Relaxed structures from a DFT study of NO adsorbed on bare wurtzite ZnO(10-10)

They can include metastable forms and reference structures, such as a clean host or a free molecule. Learned potentials proposed many of the starting structures, and made any amorphous part.

A slab (NO65Zn64, net moment 1 μB), relaxed in r2SCAN+rVV10 with the first 64 atoms held:
130
Lattice="12.9027 0 0 0 10.3924 0 0 0 26" pbc="T T F"
O 1.611 1.972 5
O 4.837 1.972 5
O 8.062 1.972 5
O 11.288 1.972 5
O 1.611 7.168 5
O 4.837 7.168 5
O 8.062 7.168 5
O 11.288 7.168 5
Zn 1.607 0.163 5.344
Zn 4.833 0.163 5.344
Zn 8.059 0.163 5.344
Zn 11.284 0.163 5.344
Zn 1.607 5.359 5.344
Zn 4.833 5.359 5.344
Zn 8.059 5.359 5.344
Zn 11.284 5.359 5.344
Zn 3.224 2.578 5.815
Zn 6.45 2.578 5.815
Zn 9.675 2.578 5.815
Zn 12.901 2.578 5.815
Zn 3.224 7.774 5.815
Zn 6.45 7.774 5.815
Zn 9.675 7.774 5.815
Zn 12.901 7.774 5.815
O 3.22 4.541 5.964
O 6.446 4.541 5.964
O 9.671 4.541 5.964
O 12.897 4.541 5.964
O 3.22 9.737 5.964
O 6.446 9.737 5.964
O 9.671 9.737 5.964
O 12.897 9.737 5.964
O 0.003 1.941 7.765
O 3.228 1.941 7.765
O 6.454 1.941 7.765
O 9.68 1.941 7.765
O 0.003 7.137 7.765
O 3.228 7.137 7.765
O 6.454 7.137 7.765
O 9.68 7.137 7.765
Zn -0.001 5.179 7.878
Zn 3.225 5.179 7.878
Zn 6.45 5.179 7.878
Zn 9.676 5.179 7.878
Zn -0.001 10.376 7.878
Zn 3.225 10.376 7.878
Zn 6.45 10.376 7.878
Zn 9.676 10.376 7.878
Zn 1.616 2.556 8.675
Zn 4.841 2.556 8.675
Zn 8.067 2.556 8.675
Zn 11.293 2.556 8.675
Zn 1.616 7.752 8.675
Zn 4.841 7.752 8.675
Zn 8.067 7.752 8.675
Zn 11.293 7.752 8.675
O 1.612 4.53 8.758
O 4.838 4.53 8.758
O 8.064 4.53 8.758
O 11.289 4.53 8.758
O 1.612 9.726 8.758
O 4.838 9.726 8.758
O 8.064 9.726 8.758
O 11.289 9.726 8.758
O 1.625 1.936 10.56
O 4.84 1.932 10.555
O 8.055 1.937 10.561
O 11.291 1.932 10.56
Zn 1.611 5.153 10.641
Zn 4.838 5.154 10.638
Zn 8.068 5.152 10.641
Zn 11.29 5.153 10.642
O 1.614 7.129 10.562
O 4.838 7.129 10.557
O 8.066 7.128 10.561
O 11.291 7.129 10.56
Zn 1.617 10.355 10.64
Zn 4.836 10.354 10.636
Zn 8.065 10.357 10.636
Zn 11.29 10.351 10.643
Zn 0.007 2.575 11.437
Zn 9.674 2.576 11.438
Zn 0.001 7.782 11.438
Zn 3.228 7.764 11.446
Zn 6.451 7.759 11.445
Zn 9.678 7.782 11.438
Zn 3.242 2.593 11.455
Zn 6.438 2.596 11.454
O 6.449 9.721 11.539
O -0.001 4.535 11.551
O 9.679 4.535 11.552
O 3.226 4.552 11.551
O 6.452 4.554 11.551
O 0.004 9.739 11.553
O 3.229 9.724 11.551
O 9.674 9.739 11.555
O 3.22 1.951 13.341
O 6.462 1.95 13.341
O 12.901 7.14 13.35
O 0.005 1.943 13.354
O 9.674 1.943 13.355
O 3.252 7.136 13.37
O 6.426 7.137 13.37
O 9.679 7.141 13.351
Zn 6.482 10.386 13.445
Zn -0.001 5.175 13.496
Zn 3.256 5.154 13.505
Zn 6.422 5.155 13.505
Zn 9.678 5.176 13.497
Zn 0.007 10.371 13.505
Zn 3.202 10.39 13.473
Zn 9.671 10.371 13.507
Zn 1.618 2.78 13.958
Zn 8.063 2.78 13.96
Zn 11.292 2.759 13.965
Zn 1.62 7.935 13.968
Zn 8.058 7.938 13.97
Zn 4.838 8.003 13.981
Zn 11.291 7.963 13.968
Zn 4.839 2.642 14.178
O 4.839 4.498 14.322
O 1.619 4.588 14.313
O 8.059 4.588 14.315
O 11.29 4.568 14.314
O 1.62 9.746 14.316
O 8.055 9.75 14.317
O 4.847 9.828 14.312
O 11.29 9.771 14.318
N 4.856 1.296 15.925
O 5.776 1.132 16.594

A slab (NO65Zn64, net moment 1 μB), relaxed in r2SCAN+rVV10 with the first 64 atoms held:
130
Lattice="12.9027 0 0 0 10.3924 0 0 0 26" pbc="T T F"
O 1.611 1.972 5
O 4.837 1.972 5
O 8.062 1.972 5
O 11.288 1.972 5
O 1.611 7.168 5
O 4.837 7.168 5
O 8.062 7.168 5
O 11.288 7.168 5
Zn 1.607 0.163 5.344
Zn 4.833 0.163 5.344
Zn 8.059 0.163 5.344
Zn 11.284 0.163 5.344
Zn 1.607 5.359 5.344
Zn 4.833 5.359 5.344
Zn 8.059 5.359 5.344
Zn 11.284 5.359 5.344
Zn 3.224 2.578 5.815
Zn 6.45 2.578 5.815
Zn 9.675 2.578 5.815
Zn 12.901 2.578 5.815
Zn 3.224 7.774 5.815
Zn 6.45 7.774 5.815
Zn 9.675 7.774 5.815
Zn 12.901 7.774 5.815
O 3.22 4.541 5.964
O 6.446 4.541 5.964
O 9.671 4.541 5.964
O 12.897 4.541 5.964
O 3.22 9.737 5.964
O 6.446 9.737 5.964
O 9.671 9.737 5.964
O 12.897 9.737 5.964
O 0.003 1.941 7.765
O 3.228 1.941 7.765
O 6.454 1.941 7.765
O 9.68 1.941 7.765
O 0.003 7.137 7.765
O 3.228 7.137 7.765
O 6.454 7.137 7.765
O 9.68 7.137 7.765
Zn -0.001 5.179 7.878
Zn 3.225 5.179 7.878
Zn 6.45 5.179 7.878
Zn 9.676 5.179 7.878
Zn -0.001 10.376 7.878
Zn 3.225 10.376 7.878
Zn 6.45 10.376 7.878
Zn 9.676 10.376 7.878
Zn 1.616 2.556 8.675
Zn 4.841 2.556 8.675
Zn 8.067 2.556 8.675
Zn 11.293 2.556 8.675
Zn 1.616 7.752 8.675
Zn 4.841 7.752 8.675
Zn 8.067 7.752 8.675
Zn 11.293 7.752 8.675
O 1.612 4.53 8.758
O 4.838 4.53 8.758
O 8.064 4.53 8.758
O 11.289 4.53 8.758
O 1.612 9.726 8.758
O 4.838 9.726 8.758
O 8.064 9.726 8.758
O 11.289 9.726 8.758
O 1.613 1.932 10.555
O 4.83 1.936 10.56
O 8.066 1.932 10.56
O 11.301 1.937 10.561
Zn 1.614 5.154 10.638
Zn 4.841 5.153 10.642
Zn 8.065 5.153 10.642
Zn 11.288 5.152 10.641
O 1.615 7.129 10.558
O 4.84 7.129 10.562
O 8.066 7.129 10.56
O 11.29 7.128 10.561
Zn 1.616 10.355 10.635
Zn 4.836 10.355 10.64
Zn 8.065 10.351 10.643
Zn 11.29 10.357 10.636
Zn 6.447 2.576 11.437
Zn 9.683 2.576 11.438
Zn 0.003 7.759 11.445
Zn 3.226 7.764 11.447
Zn 6.453 7.782 11.437
Zn 9.678 7.782 11.438
Zn 0.016 2.596 11.454
Zn 3.212 2.593 11.455
O 0.003 9.721 11.539
O 6.453 4.535 11.551
O 9.677 4.535 11.552
O 0.001 4.554 11.551
O 3.227 4.552 11.551
O 3.223 9.725 11.551
O 6.449 9.739 11.553
O 9.681 9.739 11.554
O 3.234 1.952 13.341
O 12.894 1.951 13.342
O 6.455 7.14 13.349
O 6.449 1.943 13.354
O 9.681 1.943 13.355
O 0.027 7.138 13.37
O 3.201 7.137 13.371
O 9.678 7.142 13.351
Zn 12.874 10.386 13.445
Zn 0.031 5.156 13.506
Zn 3.197 5.155 13.505
Zn 6.454 5.176 13.496
Zn 9.678 5.177 13.497
Zn 3.252 10.391 13.473
Zn 6.446 10.371 13.505
Zn 9.684 10.371 13.507
Zn 4.836 2.78 13.958
Zn 8.065 2.76 13.965
Zn 11.292 2.78 13.96
Zn 4.834 7.936 13.968
Zn 11.298 7.939 13.97
Zn 1.615 8.003 13.983
Zn 8.065 7.963 13.968
Zn 1.614 2.644 14.176
O 1.614 4.499 14.323
O 4.834 4.588 14.313
O 8.066 4.569 14.314
O 11.297 4.588 14.315
O 4.834 9.747 14.316
O 1.606 9.828 14.311
O 8.065 9.771 14.318
O 11.3 9.751 14.317
N 1.588 1.297 15.929
O 0.666 1.128 16.594

A slab (NO65Zn64, net moment 1 μB), relaxed in r2SCAN+rVV10 with the first 64 atoms held:
130
Lattice="12.9027 0 0 0 10.3924 0 0 0 26" pbc="T T F"
O 1.611 1.972 5
O 4.837 1.972 5
O 8.062 1.972 5
O 11.288 1.972 5
O 1.611 7.168 5
O 4.837 7.168 5
O 8.062 7.168 5
O 11.288 7.168 5
Zn 1.607 0.163 5.344
Zn 4.833 0.163 5.344
Zn 8.059 0.163 5.344
Zn 11.284 0.163 5.344
Zn 1.607 5.359 5.344
Zn 4.833 5.359 5.344
Zn 8.059 5.359 5.344
Zn 11.284 5.359 5.344
Zn 3.224 2.578 5.815
Zn 6.45 2.578 5.815
Zn 9.675 2.578 5.815
Zn 12.901 2.578 5.815
Zn 3.224 7.774 5.815
Zn 6.45 7.774 5.815
Zn 9.675 7.774 5.815
Zn 12.901 7.774 5.815
O 3.22 4.541 5.964
O 6.446 4.541 5.964
O 9.671 4.541 5.964
O 12.897 4.541 5.964
O 3.22 9.737 5.964
O 6.446 9.737 5.964
O 9.671 9.737 5.964
O 12.897 9.737 5.964
O 0.003 1.941 7.765
O 3.228 1.941 7.765
O 6.454 1.941 7.765
O 9.68 1.941 7.765
O 0.003 7.137 7.765
O 3.228 7.137 7.765
O 6.454 7.137 7.765
O 9.68 7.137 7.765
Zn -0.001 5.179 7.878
Zn 3.225 5.179 7.878
Zn 6.45 5.179 7.878
Zn 9.676 5.179 7.878
Zn -0.001 10.376 7.878
Zn 3.225 10.376 7.878
Zn 6.45 10.376 7.878
Zn 9.676 10.376 7.878
Zn 1.616 2.556 8.675
Zn 4.841 2.556 8.675
Zn 8.067 2.556 8.675
Zn 11.293 2.556 8.675
Zn 1.616 7.752 8.675
Zn 4.841 7.752 8.675
Zn 8.067 7.752 8.675
Zn 11.293 7.752 8.675
O 1.612 4.53 8.758
O 4.838 4.53 8.758
O 8.064 4.53 8.758
O 11.289 4.53 8.758
O 1.612 9.726 8.758
O 4.838 9.726 8.758
O 8.064 9.726 8.758
O 11.289 9.726 8.758
O 1.614 1.932 10.556
O 4.829 1.936 10.564
O 8.065 1.932 10.56
O 11.298 1.936 10.561
Zn 1.614 5.155 10.639
Zn 4.841 5.151 10.641
Zn 8.065 5.154 10.641
Zn 11.287 5.154 10.64
O 1.615 7.131 10.56
O 4.842 7.128 10.559
O 8.067 7.129 10.559
O 11.289 7.129 10.559
Zn 1.614 10.355 10.635
Zn 4.839 10.356 10.639
Zn 8.066 10.35 10.642
Zn 11.29 10.356 10.638
Zn 6.448 2.578 11.439
Zn 9.681 2.58 11.439
Zn 0 7.773 11.438
Zn 3.23 7.773 11.438
Zn 6.454 7.778 11.439
Zn 9.678 7.779 11.44
Zn 0.013 2.589 11.452
Zn 3.212 2.583 11.463
O -0.001 4.547 11.545
O 3.227 4.542 11.546
O 0.003 9.733 11.55
O 3.224 9.732 11.55
O 6.453 4.536 11.551
O 9.676 4.538 11.551
O 6.451 9.736 11.551
O 9.681 9.737 11.554
O 0.009 1.955 13.349
O 3.205 1.95 13.366
O 6.448 1.942 13.354
O 9.678 1.943 13.354
O 3.233 7.134 13.352
O 6.457 7.135 13.351
O 9.679 7.14 13.353
O 12.899 7.14 13.353
Zn 0.003 5.165 13.491
Zn 3.223 5.159 13.492
Zn 6.452 5.17 13.498
Zn 9.677 5.174 13.499
Zn 3.245 10.383 13.475
Zn 6.454 10.371 13.5
Zn 9.681 10.374 13.504
Zn 12.887 10.391 13.469
Zn 4.829 2.754 13.97
Zn 8.063 2.76 13.97
Zn 11.295 2.762 13.969
Zn 1.617 7.918 13.972
Zn 4.846 7.951 13.972
Zn 8.066 7.957 13.971
Zn 11.288 7.959 13.974
Zn 1.605 2.741 14.136
O 1.612 4.586 14.317
O 4.839 4.565 14.313
O 8.065 4.569 14.317
O 11.29 4.572 14.314
O 1.608 9.748 14.286
O 4.837 9.761 14.312
O 8.067 9.766 14.317
O 11.299 9.769 14.32
O 1.386 1.497 15.996
N 2.047 0.539 16.118

A slab (NO65Zn64, net moment 1 μB), relaxed in r2SCAN+rVV10 with the first 64 atoms held:
130
Lattice="12.9027 0 0 0 10.3924 0 0 0 26" pbc="T T F"
O 1.611 1.972 5
O 4.837 1.972 5
O 8.062 1.972 5
O 11.288 1.972 5
O 1.611 7.168 5
O 4.837 7.168 5
O 8.062 7.168 5
O 11.288 7.168 5
Zn 1.607 0.163 5.344
Zn 4.833 0.163 5.344
Zn 8.059 0.163 5.344
Zn 11.284 0.163 5.344
Zn 1.607 5.359 5.344
Zn 4.833 5.359 5.344
Zn 8.059 5.359 5.344
Zn 11.284 5.359 5.344
Zn 3.224 2.578 5.815
Zn 6.45 2.578 5.815
Zn 9.675 2.578 5.815
Zn 12.901 2.578 5.815
Zn 3.224 7.774 5.815
Zn 6.45 7.774 5.815
Zn 9.675 7.774 5.815
Zn 12.901 7.774 5.815
O 3.22 4.541 5.964
O 6.446 4.541 5.964
O 9.671 4.541 5.964
O 12.897 4.541 5.964
O 3.22 9.737 5.964
O 6.446 9.737 5.964
O 9.671 9.737 5.964
O 12.897 9.737 5.964
O 0.003 1.941 7.765
O 3.228 1.941 7.765
O 6.454 1.941 7.765
O 9.68 1.941 7.765
O 0.003 7.137 7.765
O 3.228 7.137 7.765
O 6.454 7.137 7.765
O 9.68 7.137 7.765
Zn -0.001 5.179 7.878
Zn 3.225 5.179 7.878
Zn 6.45 5.179 7.878
Zn 9.676 5.179 7.878
Zn -0.001 10.376 7.878
Zn 3.225 10.376 7.878
Zn 6.45 10.376 7.878
Zn 9.676 10.376 7.878
Zn 1.616 2.556 8.675
Zn 4.841 2.556 8.675
Zn 8.067 2.556 8.675
Zn 11.293 2.556 8.675
Zn 1.616 7.752 8.675
Zn 4.841 7.752 8.675
Zn 8.067 7.752 8.675
Zn 11.293 7.752 8.675
O 1.612 4.53 8.758
O 4.838 4.53 8.758
O 8.064 4.53 8.758
O 11.289 4.53 8.758
O 1.612 9.726 8.758
O 4.838 9.726 8.758
O 8.064 9.726 8.758
O 11.289 9.726 8.758
O 1.614 1.933 10.562
O 4.839 1.933 10.557
O 8.067 1.932 10.561
O 11.291 1.933 10.56
Zn 1.617 5.159 10.64
Zn 4.836 5.159 10.636
Zn 8.065 5.161 10.636
Zn 11.291 5.154 10.643
O 1.625 7.132 10.56
O 4.84 7.128 10.555
O 8.056 7.133 10.561
O 11.291 7.128 10.56
Zn 1.611 10.349 10.641
Zn 8.068 10.349 10.641
Zn 11.29 10.349 10.642
Zn 4.838 10.351 10.638
Zn 0.001 2.586 11.437
Zn 3.228 2.568 11.447
Zn 6.451 2.563 11.444
Zn 9.679 2.586 11.438
Zn 0.007 7.772 11.437
Zn 9.674 7.773 11.438
O 6.449 4.525 11.539
Zn 3.242 7.79 11.455
Zn 6.438 7.793 11.453
O 0.004 4.543 11.553
O 3.23 4.528 11.551
O 9.674 4.543 11.555
O -0.001 9.731 11.551
O 3.226 9.748 11.551
O 9.679 9.732 11.552
O 6.452 9.75 11.551
O 12.901 1.944 13.35
O 3.22 7.148 13.342
O 6.462 7.147 13.341
O 3.253 1.94 13.37
O 6.426 1.942 13.37
O 9.679 1.945 13.351
Zn 6.482 5.19 13.445
O 0.006 7.139 13.354
O 9.675 7.139 13.355
Zn 0.008 5.175 13.505
Zn 3.202 5.194 13.473
Zn 9.671 5.175 13.507
Zn -0.001 10.371 13.496
Zn 3.256 10.351 13.505
Zn 6.423 10.352 13.505
Zn 9.679 10.373 13.497
Zn 1.62 2.739 13.968
Zn 8.058 2.742 13.969
Zn 4.838 2.808 13.981
Zn 11.291 2.768 13.968
Zn 1.618 7.977 13.958
Zn 8.064 7.977 13.96
Zn 11.292 7.955 13.965
Zn 4.84 7.839 14.178
O 1.62 4.55 14.316
O 4.848 4.632 14.312
O 8.055 4.554 14.316
O 11.291 4.576 14.318
O 4.839 9.695 14.322
O 1.619 9.785 14.313
O 8.059 9.785 14.315
O 11.29 9.764 14.315
N 4.864 6.5 15.929
O 5.789 6.337 16.592
